We ran DFT (PBEsol) on Mo₂FeB₂ [P4/mbm] ([100] axis strained by +2%, remaining dimensions unchanged) and found that its average nearest-neighbor distance ⟨dNN⟩ is 2.123 Å, its shortest center-to-vertex distance in the Mo coordination polyhedron is 2.316 Å and its maximum distance from Mo to its first-shell neighbors is 2.329 Å.